Calculated properties

DFT (PBEsol) run on CSi2N4 (P2_1/m, monoclinic), (0 1 0)-oriented surface, 6.9 Å thick film finished: ionization potential (IP) = 5.23 eV